Simulation summary

compound & system & theory & remark & Ga 1s BE shift (initial state only) vs. mean Ga BE of the defect-free film [eV] & initial-state gallium 1s core-electron binding energy minus that of the same atom without the defect [eV] \\
\hline
a-In–Ga–Zn–O with cation ratio In:Ga:Zn = 1:4:1 & Ga atom (bonded to 5 O; 3.58 Å from the defect) at an O vacancy holding two H (charge 0; as two H on metals; the missing O was bonded to 1 In, 1 Ga and 1 Zn; nearest metals Ga at 1.7 Å, Zn at 2.1 Å, In at 2.3 Å, Ga at 3.3 Å and Ga at 3.7 Å) & r2SCAN & not checked against measurements; a learned potential made the glass; with the core hole its sign may differ & 0.23 & 0.12 \\
amorphous GaZnO_x (Ga/Zn = 2/1) & Ga atom (neighbours O at 1.86, 1.87, 1.89 and 2.18 Å; H at 1.72 Å; nearest metal Ga at 2.87 Å; 1.72 Å from the defect) at an O vacancy holding one H (charge -1; as H on metal; the missing O was bonded to 2 Ga and 1 Zn; nearest metals Ga at 1.8 Å, Ga at 1.9 Å, Ga at 3.1 Å, Ga at 3.1 Å and Zn at 3.3 Å) & r2SCAN & not checked against measurements; a learned potential made the glass; metals trap two of the electrons; without the cell's charged background, about 0.2 eV higher per unit of positive charge; with the core hole its sign may differ & 0.67 & 0.62 \\
amorphous In-Ga oxide (In:Ga = 2:1) & Ga atom (with a share of the trapped electrons; neighbours O at 1.85, 1.87 and 1.92 Å; nearest metal In at 2.68 Å; 1.71 Å from the defect) at an O vacancy (charge 0; the missing O was bonded to 2 In and 2 Ga; nearest metals In at 1.7 Å, Ga at 1.7 Å, In at 2.1 Å, Ga at 2.9 Å and Ga at 3.6 Å) & r2SCAN & not checked against measurements; a learned potential made the glass; includes a lasting rearrangement of the glass; with the core hole its sign may differ & 0.24 & 0.28 \\
amorphous InGaO_x (In/Ga = 1/5) & Ga atom (with a share of the trapped electrons; neighbours O at 1.89, 1.91 and 1.92 Å; nearest metal Ga at 2.44 Å; 4.76 Å from the defect) at interstitial H (charge -1; as a hydroxyl; nearest metals Ga at 2.2 Å, In at 2.6 Å, Ga at 2.8 Å, Ga at 2.8 Å and Ga at 3.1 Å) & r2SCAN & not checked against measurements; a learned potential made the glass; metals trap two of the electrons, and in HSE06 such forms are almost never as stable as charge +1; includes a lasting rearrangement of the glass; without the cell's charged background, about 0.2 eV higher per unit of positive charge; with the core hole its sign may differ & -0.38 & -0.41 \\
a-In–Ga–Zn–O with cation ratio In:Ga:Zn = 1:1:2 & Ga atom (bonded to 4 O; 2.70 Å from the defect) at an O vacancy (charge +2; the missing O was bonded to 1 In and 2 Ga; nearest metals Ga at 1.8 Å, In at 2.4 Å, Ga at 2.7 Å, Ga at 3.2 Å and In at 3.6 Å) & r2SCAN & not checked against measurements; a learned potential made the glass; without the cell's charged background, about 0.2 eV higher per unit of positive charge; with the core hole its sign may differ & 0.43 & 0.19 \\
amorphous InGaO_x (In/Ga = 1/2) & Ga atom (bonded to 4 O; 3.16 Å from the defect) at interstitial H (charge +1; as a hydroxyl; nearest metals In at 2.5 Å, In at 2.5 Å, In at 2.7 Å, Ga at 2.7 Å and Ga at 2.7 Å) & r2SCAN & not checked against measurements; a learned potential made the glass; without the cell's charged background, about 0.2 eV higher per unit of positive charge; with the core hole its sign may differ & -0.39 & 0.25 \\
amorphous Ga-Zn oxide (Ga:Zn = 5:1) & Ga atom (bonded to 5 O; 3.54 Å from the defect) at an O vacancy (charge 0; the missing O was bonded to 3 Ga and 1 Zn; nearest metals Ga at 1.4 Å, Ga at 1.8 Å, Zn at 2.6 Å, Ga at 2.8 Å and Ga at 3.5 Å) & r2SCAN & not checked against measurements; a learned potential made the glass; includes a lasting rearrangement of the glass; with the core hole its sign may differ & 0.11 & 0.08 \\
amorphous phase of InGaZnO4 (270 K/ps quench) & Ga atom (bonded to 4 O and 1 H; to 4 O without the defect; 1.85 Å from the defect) at an O vacancy with one H 2.7 Å away (charge -1; as H on metal; the missing O was bonded to 1 In, 1 Ga and 1 Zn; the metals nearest to the vacant site are In at 1.3 Å, Ga at 1.6 Å, Zn at 2.7 Å, In at 3.1 Å and Ga at 3.4 Å) & r2SCAN & not checked against measurements; a learned potential made the glass; metals trap two of the electrons, and in HSE06 such forms are almost never as stable as charge +1; without the cell's charged background, about 0.2 eV higher per unit of positive charge; with the core hole its sign may differ & 0.40 & 0.02 \\
a-In–Ga–Zn–O with cation ratio In:Ga:Zn = 4:1:1 & Ga atom (bonded to 5 O; 3.61 Å from the defect) at an O vacancy (charge 0; the missing O was bonded to 3 In; nearest metals In at 1.7 Å, In at 2.1 Å, In at 2.5 Å, In at 3.1 Å and In at 3.1 Å) & r2SCAN & not checked against measurements; a learned potential made the glass; it may ionize in a larger cell; with the core hole its sign may differ & -0.15 & 0.12 \\
a-In–Ga–Zn–O with cation ratio In:Ga:Zn = 5:1:3 & Ga atom (with a share of the trapped electrons; neighbours O at 1.88, 1.95 and 1.97 Å; nearest metal In at 2.64 Å; 4.63 Å from the defect) at interstitial H (charge -1; as a hydroxyl; nearest metals Zn at 2.6 Å, Zn at 2.6 Å, In at 2.6 Å, In at 2.6 Å and Ga at 2.7 Å) & r2SCAN & not checked against measurements; a learned potential made the glass; metals trap two of the electrons, and in HSE06 such forms are almost never as stable as charge +1; includes a lasting rearrangement of the glass; without the cell's charged background, about 0.2 eV higher per unit of positive charge; with the core hole its sign may differ & 0.58 & 0.10 \\
a-In–Ga–Zn–O with cation ratio In:Ga:Zn = 2:1:3 & Ga atom (bonded to 5 O; 2.51 Å from the defect) at interstitial H (charge +1; as a hydroxyl; nearest metals Ga at 2.5 Å, In at 2.5 Å, Ga at 2.8 Å, Zn at 2.9 Å and In at 2.9 Å) & r2SCAN & not checked against measurements; a learned potential made the glass; without the cell's charged background, about 0.2 eV higher per unit of positive charge; with the core hole its sign may differ & 0.14 & 0.03 \\
a-In–Ga–Zn–O with cation ratio In:Ga:Zn = 1:1:4 & Ga atom (bonded to 4 O; 3.98 Å from the defect) at an O vacancy (charge +2; the missing O was bonded to 1 In and 3 Zn; nearest metals Zn at 1.8 Å, Zn at 2.0 Å, Zn at 2.2 Å, In at 2.4 Å and Ga at 3.5 Å) & r2SCAN & not checked against measurements; a learned potential made the glass; without the cell's charged background, about 0.2 eV higher per unit of positive charge; with the core hole its sign may differ & -0.25 & 0.02 \\
amorphous GaZnO_x (Ga/Zn = 1/1) & Ga atom (bonded to 4 O; 3.63 Å from the defect) at an O vacancy holding two H (charge 0; as two H on metals; the missing O was bonded to 2 Ga and 1 Zn; nearest metals Ga at 1.7 Å, Ga at 2.9 Å, Ga at 3.1 Å, Zn at 3.6 Å and Ga at 3.7 Å) & r2SCAN & not checked against measurements; a learned potential made the glass; includes a lasting rearrangement of the glass; with the core hole its sign may differ & -0.25 & 0.01 \\
a-In–Ga–Zn–O with cation ratio In:Ga:Zn = 3:2:1 & Ga atom (neighbours O at 1.85, 1.91, 2.04 and 2.09 Å; H at 1.62 Å; nearest metal In at 3.07 Å; 1.62 Å from the defect) at an O vacancy holding one H (charge -1; as H on metal; the missing O was bonded to 2 In and 1 Ga; nearest metals Ga at 1.9 Å, In at 2.3 Å, In at 2.3 Å, In at 3.3 Å and In at 3.5 Å) & r2SCAN & not checked against measurements; a learned potential made the glass; it may ionize in a larger cell; metals trap two of the electrons, and in HSE06 such forms are almost never as stable as charge +1; without the cell's charged background, about 0.2 eV higher per unit of positive charge; with the core hole its sign may differ & 0.01 & 0.45 \\
amorphous Ga2O3 & Ga atom (bonded to 6 O; to 5 O without the defect; 3.60 Å from the defect) at an O vacancy (charge +2; the missing O was bonded to 3 Ga; nearest metals Ga at 1.9 Å, Ga at 1.9 Å, Ga at 2.0 Å, Ga at 3.1 Å and Ga at 3.2 Å) & r2SCAN & not checked against measurements; a learned potential made the glass; without the cell's charged background, about 0.2 eV higher per unit of positive charge; with the core hole its sign may differ & -0.01 & 0.01 \\
amorphous In-Ga-Zn oxide (In:Ga:Zn = 3:1:2) & Ga atom (bonded to 4 O; 3.45 Å from the defect) at an O vacancy (charge 0; the missing O was bonded to 1 In and 2 Zn; nearest metals Zn at 1.7 Å, Zn at 1.8 Å, In at 1.8 Å, In at 3.2 Å and Ga at 3.5 Å) & r2SCAN & not checked against measurements; a learned potential made the glass; with the core hole its sign may differ & 0.24 & -0.04 \\
amorphous InGaO_x (In/Ga = 1/1) & Ga atom (bonded to 4 O; 3.19 Å from the defect) at interstitial H (charge -1; as a hydroxyl; nearest metals Ga at 2.6 Å, In at 2.6 Å, In at 2.6 Å, Ga at 3.1 Å and In at 3.2 Å) & r2SCAN & not checked against measurements; a learned potential made the glass; it may ionize in a larger cell; metals trap two of the electrons, and in HSE06 such forms are almost never as stable as charge +1; includes a lasting rearrangement of the glass; without the cell's charged background, about 0.2 eV higher per unit of positive charge; with the core hole its sign may differ & -0.47 & -0.04 \\
a-In–Ga–Zn–O with cation ratio In:Ga:Zn = 1:3:2 & Ga atom (bonded to 4 O; 3.69 Å from the defect) at interstitial H (charge -1; as H on metal; nearest metals Zn at 1.8 Å, In at 2.0 Å, Zn at 2.0 Å, Ga at 3.1 Å and Zn at 3.6 Å) & r2SCAN & not checked against measurements; a learned potential made the glass; usually not the lowest form at this charge; includes a lasting rearrangement of the glass; without the cell's charged background, about 0.2 eV higher per unit of positive charge; with the core hole its sign may differ & 0.09 & 0.19 \\
amorphous GaZnO_x (Ga/Zn = 1/2) & Ga atom (bonded to 4 O; 3.73 Å from the defect) at an O vacancy holding one H (charge +1; as H on metal; the missing O was bonded to 1 Ga and 2 Zn; nearest metals Ga at 1.8 Å, Zn at 1.9 Å, Zn at 2.6 Å, Zn at 3.4 Å and Ga at 3.4 Å) & r2SCAN & not checked against measurements; a learned potential made the glass; without the cell's charged background, about 0.2 eV higher per unit of positive charge; with the core hole its sign may differ & 0.08 & 0.09 \\
amorphous In-Ga-Zn oxide (In:Ga:Zn = 5:1:6) & Ga atom (bonded to 4 O; 3.83 Å from the defect) at an O vacancy holding one H (charge +1; as H on metal; the missing O was bonded to 2 In and 2 Zn; nearest metals Zn at 2.0 Å, In at 2.1 Å, In at 2.1 Å, Ga at 3.7 Å and Ga at 3.7 Å) & r2SCAN & not checked against measurements; a learned potential made the glass; includes a lasting rearrangement of the glass; without the cell's charged background, about 0.2 eV higher per unit of positive charge; with the core hole its sign may differ & 0.18 & 0.21 \\
amorphous In-Ga-Zn oxide (In:Ga:Zn = 1:2:1) & Ga atom (bonded to 4 O; 2.29 Å from the defect) at interstitial H (charge +1; as a hydroxyl; nearest metals Ga at 2.3 Å, In at 2.6 Å, Ga at 2.8 Å, Ga at 2.8 Å and Ga at 2.9 Å) & r2SCAN & not checked against measurements; a learned potential made the glass; without the cell's charged background, about 0.2 eV higher per unit of positive charge; with the core hole its sign may differ & 0.46 & 0.52 \\
a-In–Ga–Zn–O with cation ratio In:Ga:Zn = 1:3:6 & Ga atom (bonded to 5 O; 3.52 Å from the defect) at an O vacancy with one H 3.6 Å away (charge -1; as H on metal; the missing O was bonded to 4 Zn; the metals nearest to the vacant site are Zn at 1.6 Å, In at 1.6 Å, Zn at 1.9 Å, Zn at 3.3 Å and Zn at 3.5 Å) & r2SCAN & not checked against measurements; a learned potential made the glass; metals trap two of the electrons, and in HSE06 such forms are almost never as stable as charge +1; without the cell's charged background, about 0.2 eV higher per unit of positive charge; with the core hole its sign may differ & -0.15 & 0.05 \\
a-In–Ga–Zn–O with cation ratio In:Ga:Zn = 3:1:1 & Ga atom (bonded to 4 O; 2.88 Å from the defect) at an O vacancy (charge 0; the missing O was bonded to 3 In and 1 Zn; nearest metals In at 1.8 Å, In at 2.1 Å, Zn at 2.4 Å, In at 2.4 Å and Ga at 2.9 Å) & r2SCAN & not checked against measurements; a learned potential made the glass; with the core hole its sign may differ & 0.01 & 0.31 \\